- extra Na atom in FSG dielectric (SiOF) (7% F), charge +1, mean over cells' lowest sites: r2SCAN meta-GGA (remark: the glass is a bond-switching model) q_Bader(Na) 0.93 e, total magnetic moment 0 Bohr magnetons
- interstitial Na in amorphous Ta36Si14N50, relaxed from the largest voids, mean over sites: r2SCAN meta-GGA (remark: a learned potential made the glass) atoms-in-molecules (AIM) charge on Na in its relaxed site 0.83 e, Bader volume of Na at its equilibrium site 7.2 Å3, m_Na at the local minimum 0.0 Bohr magnetons, nearest-neighbor distance of Na in the relaxed structure 2.23 Å
- cadmium sulfide in P6_3mc, No. 186, Na solute atom at an Cd lattice site near the I2 SF on (0001), charge -1: r2SCAN meta-GGA Q_Bader(Na), site nearest the fault plane 0.84 e, nearest-neighbour distance of Na at the site closest to the fault plane 2.652 Å, Bader charge on Na in the bulk-like region far from the fault 0.84 e, shortest bond length of Na in the bulk-like region away from the fault 2.653 Å
- Na single atom + V_Se(top) + V_Se(bottom), nearest pair, in free-standing 1T-PtSe2 monolayer, where it lands: r2SCAN+rVV10 q_Bader(Na) 0.87 e, Hirshfeld-partitioned spin magnetization on Na 0.01 Bohr magnetons, total magnetic moment 1 Bohr magnetons, minimum Na–Pt distance 3.02 Å
- h-BN monolayer, free-standing, with a 21.8° tilt grain boundary of 5- and 7-membered rings with like-atom B-B bonds, and one Na atom, where it lands from above: r2SCAN+rVV10 q_Bader(Na) 0.54 e, Hirshfeld-partitioned spin magnetization on Na 0.43 Bohr magnetons, total magnetic moment 1 Bohr magnetons, minimum Na–N distance 2.73 Å, minimum Na–B distance 2.80 Å
- germanium in Fd-3m, No. 227, Na interstitial at an extrinsic (111) SF, charge +1: r2SCAN (VASP) q_Bader(Na) at the lowest-energy site in or beside the fault 0.8 e, minimum Na–Ge separation for the most stable site at or adjacent to the fault 2.736 Å, Bader charge on Na in the bulk-like region far from the fault 0.8 e, shortest Na–Ge bond length far from the fault 2.606 Å
- substitutional sodium on an titanium site in a-Ti42Si8N50, mean over sites: r2SCAN meta-GGA (remark: a learned potential made the glass) q_Bader(Na) 0.83 e, Bader volume of Na 7.2 Å3, m_Na 0.0 Bohr magnetons, dNN of Na 2.22 Å
- interstitial Na in amorphous Al2SiO5, charge +1, mean over cells: r2SCAN meta-GGA (remark: a learned potential made the glass) Na Bader charge, initial configuration of migration 0.90 e, net spin moment at the start of migration 0 Bohr magnetons, Na nearest-neighbor distance before migration 2.27 Å, initial-state strain energy of the glass matrix for migration 0.41 eV